formula & space group & case & method & remark & result \\
\hline
Ru (0001), bare & - & reaction Ru(tmm)(CO)3 → Ru(tmm)(CO)2* + CO* (Ru(tmm)(CO)3 = tricarbonyl(trimethylenemethane)ruthenium) at a full inhibitor layer of pyridine (bound by pyridine → pyridine*; 2.5 per nm²), less one molecule per cell,, simulation cell cross-section 1.57 nm² & r²SCAN+rVV10 & not checked against measurements & transition-state energy (relative to the separated reactants) -3.64 eV; shift of the transition-state energy by the inhibitor (inhibited less uninhibited surface, each at its best site) 0.30 eV; reaction energy (from the separated reactants to the adsorbed products) -3.69 eV \\
ligand redistribution Nb(CH$_{3}$)$_{3}$Cl$_{2}$(g) + Si$_{2}$H$_{6}$(g) → NbH(CH$_{3}$)$_{2}$Cl$_{2}$(g) + CH$_{3}$SiH$_{2}$SiH$_{3}$(g) & - & - & transition-state theory with Eckart tunneling on ωB97M-V//ωB97X-D3(BJ) & not checked against measurements & log10 of the rate constant in cm³ molecule⁻¹ s⁻¹ (100 °C, high-pressure limit) -31.9; log10 of the rate constant in cm³ molecule⁻¹ s⁻¹ (200 °C, high-pressure limit) -28.4; log10 of the rate constant in cm³ molecule⁻¹ s⁻¹ (300 °C, high-pressure limit) -26.2; log10 of the rate constant in cm³ molecule⁻¹ s⁻¹ (400 °C, high-pressure limit) -24.5 \\
indium aluminum nitride InAl$_{7}$N$_{8}$ & No. 8 & Cr at the In position (Cr$_{\mathrm{In}}$), chemically ordered alloy & r2SCAN meta-GGA & - & Bader charge of the Cr atom (defect charge +3) 1.90 e; Bader charge of the Cr atom (defect charge +2) 1.83 e; Bader charge of the Cr atom (defect charge +1) 1.74 e; Bader charge of the Cr atom (defect charge 0) 1.58 e; Bader charge of the Cr atom (defect charge -1) 1.27 e \\
reaction TiF4(g) + 3/2 Si2Cl6(g) + 9/2 H2(g) → TiSi2(s) + SiF4(g) + 9 HCl(g) & - & - & optB88-vdW//rev-vdW-DF2 & this method missed its lab check, putting depositions too far uphill & electronic reaction energy 6.30 eV; reaction free energy with each gas at 1 bar (200 °C) 4.28 eV; reaction free energy with each gas at 1 bar (300 °C) 3.86 eV; reaction free energy with each gas at 1 bar (400 °C) 3.45 eV \\
amorphous Ti$_{42}$C$_{17}$N$_{41}$ with one Ti atom replaced by P & - & arithmetic mean over sites & PBEsol on r²SCAN geometries & not checked against measurements; a learned potential made the glass; some hops differ from the host atom's; sites were chosen for an easy hop of the host's atom & binding energy to a neighbouring Ti vacancy (positive if they attract) 0.62 eV; activation energy of the vacancy hop relative to Ti's own (barrier difference less binding) 0.05 eV \\
amorphous HfO$_{2}$ with 6.7 OH per 100 Å² of surface & - & reaction O-H* + Hf(OtBu)4 → O-Hf(OtBu)3* + tBuOH (Hf(OtBu)4 = tetrakis(tert-butoxo)hafnium) at a full inhibitor layer of butanethiol (bound by BuSH + OH* → C4H9S* + H2O; 3.3 per nm²), less one molecule per cell,, simulation cell cross-section 1.19 nm² & rev-vdW-DF2//r²SCAN+rVV10 & not checked against measurements; an unconfirmed saddle; one patch of a glass that a learned potential made & transition-state energy (relative to the separated reactants) -0.34 eV; shift of the transition-state energy by the inhibitor (inhibited less uninhibited surface, each at its best site) 1.16 eV \\
wurtzite AlN co-doped with Ga (8.33% of cation sites) and Gd (8.33% of cation sites) & - & zero stress, one Al$_{40}$Ga$_{4}$Gd$_{4}$N$_{48}$ special quasirandom structure (SQS), single-domain & DFT (PBEsol) & not checked against measurements & elastic constant C11 326 GPa; elastic constant C12 133 GPa; elastic constant C13 111 GPa; elastic constant C33 313 GPa; elastic constant C44 91 GPa \\
zinc indium gallium oxide ZnInGaO$_{4}$ & No. 160 & Cd at the Ga position (Cd$_{\mathrm{Ga}}$) & HSE06 hybrid DFT & a further charge may be stable; not checked against measurements & highest stable charge 0.00 e; lowest stable charge -1 e \\